DFT results

Calculations on an O vacancy with added N near the interface of orthorhombic Hf0.5Zr0.5O2(100) on amorphous SiO2 (in o-Hf0.5Zr0.5O2, 0.7 Å away from interface 1) with TASK (remark: one site in one model; a metastable level in HSE06; the same calculation in HSE06 missed its lab check) yield a thermodynamic transition level (0/-1) with respect to the valence band maximum of orthorhombic Hf0.5Zr0.5O2 of 2.07 eV.